First-principles data

* orthorhombic BaTiTe2H2 (space group Pmm2), +0.75% biaxial strain parallel to (100): HSE03 theoretical smallest direct gap 0.471 eV
* SrGaGeH (space group P3m1), +2% biaxial strain in the (10-10) plane, other dimensions held: HSE06@PBE theoretical smallest direct gap 0.663 eV
* tetragonal La2Hf2O5Se2 (space group I4/mmm), pressure: 4 GPa: PBE0 theoretical smallest direct gap 3.374 eV
* InAlAsSb (space group Pmm2), +0.5% biaxial strain in the (001) plane: HSE theoretical smallest direct gap 0.588 eV